bare monoclinic ZrO2(001), O atom (in C5H7O2; bonded to C, and to 2 Zr of the surface) of reacted acetylacetone (enol) (split into C5H7O2 (on Zr) and H (on O)), coverage 0.93 per nm² by r2SCAN on r2SCAN+rVV10 geometries (remark: the surface is metastable, as it has a lower form; other products may be lower) → Bader charge on O in the ground state -1.26 e, net Bader charge of the core-ionized oxygen atom, core-hole charge included -0.77 e, adsorbate Bader electron gain in the core-hole state (overstates charge transfer) 0.19
monoclinic HfO2 [P21/c], La on Hf's site next to interstitial F, charge -2 by r2SCAN meta-GGA → O Bader charge (one atom, 3.0 Å from the defect center) -1.36 e, O Bader charge (one atom, 3.1 Å from the defect center) -1.35 e, Hf Bader charge (one atom, 3.2 Å from the defect center) 2.66 e, O Bader charge (one atom, 3.3 Å from the defect center) -1.33 e, O Bader charge (one atom, 3.4 Å from the defect center) -1.33 e, 2-atom average of the O net atomic charge (Bader) at 3.6 Å from the defect center -1.35 e